Sr2Mg6Zn3(10-10) surface (P-62m), d_slab = 22.1 Å
functional: PBEsol
work function: 3.31 eV

Zr3SSe5 (P3m1)
functional: v2-sregTM
calculated widest gap in the density of states around EF: 0.523 eV
calculated ε(lowest unoccupied) − ε(highest occupied): 0.523 eV

CoV(110) surface (Pm-3m), d_slab = 12.1 Å
functional: r2SCAN
remark: doubtful
average distance from each atom to its closest neighbor: 2.461 Å
film thickness measured between the outermost atomic centers: 10.26 Å
separation of the closest pair of atoms: 2.404 Å

Ni2Cu3Al3(10-10) surface (P-62m), d_slab = 16.8 Å
functional: r2SCAN
surface energy σ: 2.04 J/m²

MgMnPd14 (P4/mmm), neutral V_Pd (site 4 of 5), 32-atom simulation cell
functional: r²SCAN+rVV10
remark: doubtful
net spin magnetization integrated over the cell: 13.37 μB

HfMn2P2 (I4/mmm), (100) surface, 5.7 Å film
functional: HSE06
DOS within ~0.2 eV of EF: 0.364 states/eV per atom
near-EF spin polarization: -0.14 %
largest local magnetic moment (spin contribution): 3.773 μB

NiAs-type ScTe (P63/mmc), Mn substituting for Sc, 1 in 18
functional: SCAN+rVV10
remark: doubtful
net spin magnetization integrated over the cell: 3.204 μB

PdIn2 (Fm-3m)
functional: PBEsol
incompressibility: 91 GPa

VMo2 (I4/mmm), neutral v_Mo, 27-atom simulation cell
functional: BEEF-vdW
DOS within ~0.4 eV of EF: 0.792 states/eV per atom

CaZrP(100) surface (P4/nmm), d_slab = 6.2 Å
functional: PBEsol
DOS within ~0.2 eV of EF: 1.008 states/eV per atom

IrRh2NiAl4 (R-3m), (10-10) surface, 3.6 Å film
functional: PBEsol
DOS within ~0.2 eV of EF: 0.355 states/eV per atom

YFe2O4 (C2/m), neutral Fe_i, 28-atom simulation cell
functional: PBEsol
remark: doubtful: the moment doesn't fit the electron count, so bands are partly filled on this k-mesh
DOS within ~0.4 eV of EF: 0.389 states/eV per atom
near-EF spin polarization: 6.71 %
net spin magnetization integrated over the cell: 2.421 μB
largest local magnetic moment (spin contribution): 3.457 μB

Mg6ZnAl (P3m1)
functional: PBEsol
DOS within ~0.4 eV of EF: 0.398 states/eV per atom

CaZnIn4, (110) surface slab, around 13 Å in thickness, indices relative to the ordered structure's axes, outermost Ca exchanged for Mg
functional: HSE06
DOS within ~0.2 eV of EF: 0.306 states/eV per atom

ZnN2H4Te (P21), neutral V_H (site 1 of 4), 32-atom simulation cell
functional: PBEsol
remark: doubtful: the result may have an error that comes from the set-up or the analysis
largest local magnetic moment (spin contribution): 0.211 μB

NbW3S2Se6 (Imm2), neutral Se_S, 24-site supercell, all Δμ = 0 relative to the elemental phases
functional: rev-vdW-DF2
remark: doubtful: it includes the strain energy of another functional's geometry
defect formation energy: 0.69 eV